| Formula | Space group | Method | Volume [Å³/atom] |
|---|---|---|---|
| Mg4Ag3In | P4/mmm | DFT-r2SCAN | 19.0 |